Calculations on tetragonal Br1 I1 Li2 (I-42d) with vdW-DF-cx yield a conduction-band effective mass of 0.37 m_e.